First-principles data

According to r2SCAN, Co4Ga3Ge [P4/mmm] (+1% uniaxial strain along [110]) has an average Poisson strain of -0.308 %.